Calculated properties

[r2SCAN] orthorhombic platinum silicide (Pnma), MnP-type structure, axes b < a < c, in tension along [100], other stresses relaxed (remark: in r2SCAN the structure is unstable, or nearly so, even before it's strained): transverse strain perpendicular to the loading direction and to [010] at 1% tensile strain = -0.2 %, transverse strain perpendicular to the loading direction and to [010] at 2.5% tensile strain = -0.5 %, transverse strain perpendicular to the loading direction and to [010] at 5% tensile strain = -0.9 %, transverse strain perpendicular to the loading direction and to [010] at 7.5% tensile strain = -1.3 %, transverse strain perpendicular to the loading direction and to [010] at 10% tensile strain = -1.5 %, transverse strain perpendicular to the loading direction and to [010] at 11.5% tensile strain = -1.6 %
[r2SCAN] cubic scandium nitride (Fm-3m), in tension along [111], other stresses relaxed (remark: past the first instability in r2SCAN): transverse strain perpendicular to the loading direction and to [1-10] at 25% tensile strain = -1.1 %, transverse strain perpendicular to the loading direction and to [1-10] at 27.5% tensile strain = -0.8 %, transverse strain perpendicular to the loading direction and to [1-10] at 30% tensile strain = -0.6 %, transverse strain perpendicular to the loading direction and to [1-10] at 32.5% tensile strain = -0.4 %, transverse strain perpendicular to the loading direction and to [1-10] at 35% tensile strain = -0.3 %, transverse strain perpendicular to the loading direction and to [1-10] at 37.5% tensile strain = -0.2 %
[PBEsol] cubic nickel (Fm-3m), in tension along [111], other stresses relaxed: [1-10] lateral strain at a longitudinal tensile strain of 1% = -0.2 %, [1-10] lateral strain at a longitudinal tensile strain of 2.5% = -0.5 %, [1-10] lateral strain at a longitudinal tensile strain of 5% = -1.0 %, [1-10] lateral strain at a longitudinal tensile strain of 7.5% = -1.3 %, [1-10] lateral strain at a longitudinal tensile strain of 10% = -1.7 %, [1-10] lateral strain at a longitudinal tensile strain of 12.5% = -1.9 %
[r2SCAN] tungsten (Im-3m), periodically ordered alloy containing 1 Sc_W per 16 W lattice sites, neutral W15Sc cell of symmetry Pm-3m, in tension along [100], other stresses relaxed: transverse strain perpendicular to the loading direction and to [010] at 15% tensile strain = -4.2 %, transverse strain perpendicular to the loading direction and to [010] at 17.5% tensile strain = -5.0 %, transverse strain perpendicular to the loading direction and to [010] at 20% tensile strain = -5.9 %
[r2SCAN] trigonal Pd₂Al₃ (P-3m1), D513 structure, in tension along [2-1-10], other stresses relaxed: [01-10] lateral strain at a longitudinal tensile strain of 1% = -0.3 %, [01-10] lateral strain at a longitudinal tensile strain of 2.5% = -0.7 %, [01-10] lateral strain at a longitudinal tensile strain of 5% = -1.3 %, [01-10] lateral strain at a longitudinal tensile strain of 7.5% = -1.9 %, [01-10] lateral strain at a longitudinal tensile strain of 10% = -2.4 %, [01-10] lateral strain at a longitudinal tensile strain of 12.5% = -2.8 %
[r2SCAN] molybdenum (Im-3m), periodically ordered alloy containing 1 Ge_Mo per 16 Mo lattice sites, neutral Mo15Ge cell of symmetry Pm-3m, in tension along [100], other stresses relaxed: [010] lateral strain at a longitudinal tensile strain of 15% = -4.6 %, [010] lateral strain at a longitudinal tensile strain of 17.5% = -5.8 %
[r2SCAN] cubic boron arsenide (F-43m), in tension along [210], other stresses relaxed: transverse strain perpendicular to the loading direction and to [001] at 15% tensile strain = -0.4 %, transverse strain perpendicular to the loading direction and to [001] at 17.5% tensile strain = -0.3 %, transverse strain perpendicular to the loading direction and to [001] at 20% tensile strain = -0.2 %, transverse strain perpendicular to the loading direction and to [001] at 22.5% tensile strain = -0.1 %, transverse strain perpendicular to the loading direction and to [001] at 25% tensile strain = 0.0 %, transverse strain perpendicular to the loading direction and to [001] at 27.5% tensile strain = 0.1 %
[r2SCAN] hexagonal zinc sulfide (P6₃mc), wurtzite structure, in tension along [0001], other stresses relaxed: transverse strain perpendicular to the loading direction and to [2-1-10] at 13.3% tensile strain = -1.9 %, transverse strain perpendicular to the loading direction and to [2-1-10] at 15% tensile strain = -1.7 %